{"formula": "Ca₂SnO₄ (calcium tin oxide)", "sg": "Imma", "case": "interstitial H", "xc": "DD-RSH-CAM", "transition level above valence band (+1/-1) [eV]": 4.83, "transition level below conduction band (+1/-1) [eV]": 0.65}
{"formula": "ordered W₀.₅Mo₀.₅S₂", "sg": "Amm2", "case": "Re atom occupying a Mo lattice site", "xc": "r2SCAN+rVV10 with HSE06 band edges", "transition level above valence band (+1/0) [eV]": 1.17, "transition level below conduction band (+1/0) [eV]": 0.36}
{"formula": "Ca2Sn", "sg": "Pnma", "case": "N on Sn's site", "xc": "r2SCAN with HSE06 band edges", "transition level above valence band (+1/0) [eV]": 0.14, "transition level below conduction band (+1/0) [eV]": 0.26}
{"formula": "monoclinic HfO2", "sg": "P21/c", "case": "La on Hf's site next to interstitial H", "xc": "r2SCAN meta-GGA", "transition level above valence band (+1/0) [eV]": -0.07, "transition level above valence band (0/-2) [eV]": 3.35}
{"formula": "K₂LiInAs₂ (potassium lithium indium arsenide)", "sg": "Cmce", "case": "Mg atom occupying an In lattice site", "xc": "HSE06 hybrid DFT", "transition level above valence band (0/-1) [eV]": 0.07, "transition level below conduction band (0/-1) [eV]": 1.35}
{"formula": "α-quartz SiO₂", "case": "complex of a Zr atom occupying a Si lattice site and a S atom occupying an O lattice site", "xc": "HSE06 hybrid DFT", "remark": "S_O–Zr_Si(+3) may not be converged; the host may rearrange around S_O–Zr_Si(+2)", "transition level above valence band (+3/+2) [eV]": 0.48, "transition level below conduction band (+3/+2) [eV]": 7.30}
{"formula": "rutile SnO₂", "case": "Si atom occupying a Sn lattice site", "xc": "HSE06 hybrid DFT", "transition level above valence band (+1/0) [eV]": 0.48, "transition level below conduction band (+1/0) [eV]": 2.36}
{"formula": "TeOF₂", "sg": "P2₁", "case": "O interstitial", "xc": "HSE06 hybrid DFT", "transition level above valence band (+1/0) [eV]": 1.68, "transition level below conduction band (+1/0) [eV]": 4.02, "transition level above valence band (0/-2) [eV]": 2.51, "transition level below conduction band (0/-2) [eV]": 3.19}
{"formula": "CuBS2", "sg": "I-42d", "case": "B on S's site", "xc": "DD-RSH-CAM", "remark": "further charges may be stable", "transition level above valence band (0/-1) [eV]": 1.33, "transition level below conduction band (0/-1) [eV]": 1.79, "transition level above valence band (-1/-3) [eV]": 2.76, "transition level below conduction band (-1/-3) [eV]": 0.36}
{"formula": "ZnRh2Se4", "sg": "Fd-3m", "case": "Se vacancy", "xc": "HSE06 hybrid DFT", "transition level above valence band (+2/+1) [eV]": 0.12, "transition level below conduction band (+2/+1) [eV]": 1.21, "transition level above valence band (+1/0) [eV]": 0.75, "transition level below conduction band (+1/0) [eV]": 0.58, "transition level above valence band (0/-1) [eV]": 0.98, "transition level below conduction band (0/-1) [eV]": 0.36}
{"formula": "CdZnTe2", "sg": "P3m1", "case": "Cd vacancy", "xc": "r2SCAN+rVV10 with HSE06 band edges", "transition level above valence band (0/-1) [eV]": 0.00, "transition level below conduction band (0/-1) [eV]": 1.69, "transition level above valence band (-1/-2) [eV]": 0.43, "transition level below conduction band (-1/-2) [eV]": 1.26}
{"formula": "Si₂N₂O", "sg": "Cmc2₁", "case": "complex of a F atom occupying an O lattice site and a F atom occupying an O lattice site", "xc": "PBE0", "transition level above valence band (+2/0) [eV]": 3.69, "transition level above valence band (0/-2) [eV]": 4.87}
{"formula": "trirutile-type Li₂GeF₆", "case": "antisite Ge on the Li sublattice", "xc": "r2SCAN with HSE06 band edges", "remark": "further charges may be stable", "transition level above valence band (+3/+1) [eV]": 3.44, "transition level below conduction band (+3/+1) [eV]": 5.37}
{"formula": "SrAg2SiS4", "sg": "I222", "case": "interstitial H", "xc": "r2SCAN with HSE06 band edges", "transition level above valence band (+1/-1) [eV]": 0.42, "transition level below conduction band (+1/-1) [eV]": 1.29}
{"formula": "NaYRuH6", "sg": "F-43m", "case": "Y vacancy", "xc": "HSE06 hybrid DFT", "remark": "further charges may be stable", "transition level above valence band (-1/-3) [eV]": 2.58, "transition level below conduction band (-1/-3) [eV]": 1.37}
{"formula": "Al₃AgAs₂Se₂", "sg": "P-4m2", "case": "C atom occupying an As lattice site", "xc": "DD-RSH-CAM", "transition level above valence band (0/-1) [eV]": 0.14, "transition level below conduction band (0/-1) [eV]": 2.30}
{"formula": "Bi₂AsS₂", "sg": "C2/m", "case": "As vacancy defect", "xc": "r2SCAN+rVV10 with HSE06 band edges", "transition level above valence band (+1/0) [eV]": 0.40, "transition level below conduction band (+1/0) [eV]": 0.27, "transition level above valence band (0/-1) [eV]": 0.47, "transition level below conduction band (0/-1) [eV]": 0.21}
{"formula": "AgMgAsO4", "sg": "I-4", "case": "Mg on As's site", "xc": "r2SCAN with HSE06 band edges", "remark": "further charges may be stable", "transition level above valence band (0/-1) [eV]": 1.77, "transition level below conduction band (0/-1) [eV]": 1.74, "transition level above valence band (-1/-2) [eV]": 2.98, "transition level below conduction band (-1/-2) [eV]": 0.54}
{"formula": "Cs2Ac2ZrSe6", "sg": "C2/m", "case": "Hf on Ac's site", "xc": "DD-RSH-CAM", "remark": "further charges may be stable", "transition level above valence band (+2/+1) [eV]": 0.10, "transition level below conduction band (+2/+1) [eV]": 3.27, "transition level above valence band (+1/0) [eV]": 2.99, "transition level below conduction band (+1/0) [eV]": 0.39}
{"formula": "SrLu₂O₄ (strontium lutetium oxide)", "sg": "Pnma", "case": "antisite Lu on the Sr sublattice", "xc": "DD-RSH-CAM", "remark": "further charges may be stable", "transition level above valence band (+1/-1) [eV]": 6.24, "transition level below conduction band (+1/-1) [eV]": 0.54}
{"formula": "MgAl₂TiO₆ (magnesium aluminum titanium oxide)", "sg": "R3", "case": "Al vacancy defect, site at 0 0 0.71, multiplicity 3, Wyckoff letter a", "xc": "r2SCAN with HSE06 band edges", "remark": "further charges may be stable", "transition level above valence band (0/-1) [eV]": 1.28, "transition level below conduction band (0/-1) [eV]": 3.96, "transition level above valence band (-2/-3) [eV]": 2.09, "transition level below conduction band (-2/-3) [eV]": 3.15}
{"formula": "low-BaSi₂O₅", "case": "O interstitial", "xc": "HSE06 hybrid DFT", "transition level above valence band (-1/-2) [eV]": 3.27, "transition level below conduction band (-1/-2) [eV]": 3.33}
{"formula": "InAgTeSe", "sg": "Cc", "case": "antisite In on the Ag sublattice", "xc": "r2SCAN+rVV10 with HSE06 band edges", "remark": "further charges may be stable", "transition level above valence band (+2/+1) [eV]": 0.88, "transition level below conduction band (+2/+1) [eV]": 0.04, "transition level above valence band (+1/0) [eV]": 0.89, "transition level below conduction band (+1/0) [eV]": 0.04}
{"formula": "K2LiAlP2", "sg": "Ibam", "case": "P vacancy", "xc": "DD-RSH-CAM", "remark": "further charges may be stable", "transition level above valence band (0/-1) [eV]": 2.85, "transition level below conduction band (0/-1) [eV]": 0.26}